Simulation summary

InTeSe (P2$_1$/c, #14) by AMSET (on HSE06's bands) -> mobility of electrons in the photodiode 138.0 cm²/(V s), mobility of holes in the photodiode 52.8 cm²/(V s)
Ta$_3$Ge (Cmcm, #63) by DFT (r2SCAN) -> volume 17.4 Å³ per atom
GeSeS (Pmmn, #59) by HSE06 with spin-orbit coupling -> excess of the least direct gap over the band gap by HSE06 with spin-orbit coupling 0.31 eV, narrowing of HSE06's band gap by spin-orbit coupling 0.00 eV
(211) V$_6$IrSi surface (F4$_1$32, #210) by DFT (r2SCAN) -> work function 4.18 eV